At the HISS level, a (100)-oriented surface of hafnium iron nickel silicide (HfFeNiSi₂) (No. 119) (5.5 Å slab) shows a magnetization M of 0.53 μ_B/atom.

According to DFT-r2SCAN, the (11-20) surface of CrAlF6 (R-3) (12.4 Å film) has an ionisation energy of 8.42 eV.

At the PET-OMat-S (machine-learned potential) level, CsK3NiO4 (Cm) shows a transverse sound velocity vt of the polycrystalline aggregate of 1.596 km/s and a θD from elastic constants of 193.1 K.

According to r²SCAN+D3(BJ), hafnium tantalum selenide (Hf₂TaSe₆) (No. 12) has a cell length a of 16.50 Å, a unit cell dimension b of 3.651 Å, a c-axis lattice parameter of 7.645 Å, a calculated density of 7.615 g/cc, a nearest-neighbor distance averaged over all atoms of 2.624 Å and a lattice angle β of the conventional cell of 106.6 degrees.